β-Si3N4(0001) with Si-H and NH surface densities of 6.0 and 6.0 nm⁻², reaction Si-H* + SiMe3(NMe2) → Si-NMe2* + SiHMe3 (SiMe3(NMe2) = (dimethylamino)trimethylsilane), in-plane cell area 1.50 nm² | rev-vdW-DF2//r2SCAN+rVV10 (remark: r2SCAN+rVV10 missed its lab check on barriers) | energy barrier with respect to the adsorbed state: 2.17 eV | transition-state level, with the zero of energy at the separated reactants: 1.65 eV
amorphous HfO2 with 6.7 OH per nm², reaction O-H* + HfCl4 → O-HfCl3* + HCl (first ligand exchange), 1.19 nm² cell | HSE06-D3(BJ)//r2SCAN+rVV10 (remark: r2SCAN+rVV10 missed its lab check on barriers; one patch of a glass that a learned potential made) | activation energy with respect to the adsorbed reactant: 1.15 eV | ΔE‡ measured from the infinitely separated reactants: -1.88 eV | backward barrier from the adsorbed products: 0.14 eV | overall reaction barrier, maximum energy rise from any state to a subsequent state, including product desorption: 1.35 eV
otherwise clean Si(001)-2×1 under −3.0% in-plane strain, reaction H* + H* → H2(g) (recombinative desorption) at neighbouring atoms of two dimers in one row (Si-H and Si-H), in-plane supercell area 2.22 nm² | HSE06-D3(BJ)//r2SCAN+rVV10 (remark: r2SCAN+rVV10 missed its lab check on barriers; a state with two lone dangling bonds may have a lower, spin-polarized form) | ΔE‡: 1.96 eV | backward barrier from the adsorbed products: 0.35 eV
amorphous Al2O3 with 7.2 OH per nm², carrying the product of Ru(dmbd)(CO)3 → Ru(dmbd)(CO)2* + CO, reaction Ru(dmbd)(CO)2* + H2 → Ru(dmbd)(CO)(H2)* + CO (with the co-reactant's H-H bond parted), 1.11 nm² cell | r2SCAN+rVV10 (remark: not checked against measurements; one patch of a glass that a learned potential made; the slab has a lower form) | energy barrier with respect to the adsorbed state: 1.73 eV | transition-state level, with the zero of energy at the separated reactants: 1.63 eV | adsorbed-product state energy with respect to the isolated reactants: 1.09 eV | reaction energy to the fully separated products, referenced to the separated reactants: 1.41 eV | reaction energy for desorption of the gaseous product: 0.31 eV
methylated amorphous SiO2 with 2.8 × 10¹⁴ Si-CH3/cm² and 1.4 × 10¹⁴ OH/cm² (SiOCH model), reaction O-H* + MoF6 → O-MoF5* + HF, in-plane cell area 1.45 nm² | ωB97M-V//r2SCAN+rVV10 (remark: r2SCAN+rVV10 missed its lab check on barriers; one patch of a glass that a learned potential made; the slab may have a lower form) | energy barrier with respect to the adsorbed state: 0.92 eV | transition-state level, with the zero of energy at the separated reactants: 0.43 eV
otherwise H-covered Si(001)-2×1, with its top three layers of Ge, reaction Cl* + H* → HCl(g) (recombinative desorption; both atoms leave one Ge atom) with both atoms from the first of two neighbouring top atoms that aren't dimerised (GeH-Cl and GeH-H), 2.36 nm² cell | ωB97M-V//r2SCAN+rVV10 with a CCSD(T) cluster correction (remark: r2SCAN+rVV10 missed its lab check on barriers) | ΔE‡: 2.10 eV | backward barrier from the adsorbed products: 0.73 eV
Ru(0001) surface covered by a quarter monolayer of oxygen on hcp sites in a (2×2) pattern, reaction SiMe3(NMe2) → C5H14NSi* + H* (by C-H scission, on the surface's metal atoms; SiMe3(NMe2) = (dimethylamino)trimethylsilane), in-plane cell area 1.01 nm² | RPBE//r2SCAN+rVV10 (remark: r2SCAN+rVV10 missed its lab check on barriers) | energy barrier with respect to the adsorbed state: 0.14 eV | transition-state level, with the zero of energy at the separated reactants: 0.89 eV
clean (111) surface of copper, reaction MeSH → CH3S* + H* (by C-H scission; MeSH = methanethiol), in-plane cell area 0.88 nm² | optB88-vdW//r2SCAN+rVV10 (remark: r2SCAN+rVV10 missed its lab check on barriers) | energy barrier with respect to the adsorbed state: 1.59 eV | transition-state level, with the zero of energy at the separated reactants: 0.88 eV
clean (111) surface of platinum, reaction Hf(NMe2)4 → C8H23HfN4* + H* (by C-H scission; Hf(NMe2)4 = tetrakis(dimethylamido)hafnium), in-plane cell area 1.07 nm² | optB88-vdW//r2SCAN+rVV10 (remark: r2SCAN+rVV10 missed its lab check on barriers; its electronic state is in doubt) | energy barrier with respect to the adsorbed state: 0.75 eV | transition-state level, with the zero of energy at the separated reactants: -2.91 eV
SnF4 (001), ligand transfer F* + BCl3 → Cl* + BFCl2, which hands Cl to a top Sn atom (originally bonded to 6 F), 1.65 nm² slab cell | rev-vdW-DF2//r2SCAN+rVV10 (remark: r2SCAN+rVV10 missed its lab check on barriers) | reaction barrier with respect to the adsorbed reactant: 0.54 eV | relative energy of the transition state, with the separated reactants as zero: 0.33 eV | backward barrier from the adsorbed product state: 1.44 eV | overall activation energy with desorption included, taken as the largest climb from any state to a later one: 0.54 eV
Ge(111)-Cl surface, reaction H2(g) + Cl* → H* + HCl(g) (exchange with a surface group; the two bonds swap partners) at a surface Ge atom, in-plane supercell area 1.25 nm² | HSE06-D3(BJ)//r2SCAN+rVV10 with a CCSD(T) cluster correction (remark: not checked against measurements) | activation energy with respect to the adsorbed reactant: 2.39 eV | ΔE‡ measured from the infinitely separated reactants: 2.35 eV | backward barrier from the adsorbed products: 2.09 eV